Calculated properties

clean GaN(10-10), with one Sc atom in the nearest like top site that isn't bonded to the site, reaction NH3(g) → NH2* + H* (dissociative adsorption; NH2 goes to the Ga atom and H to the N atom) at two bonded surface atoms (bare Ga and bare N), 1.32 nm² cell; HSE06-D3(BJ)//r²SCAN+rVV10 (remark: r2SCAN+rVV10 missed its lab check on barriers; the adsorbed state is at another site); activation barrier (from the adsorbed state) 0.92 eV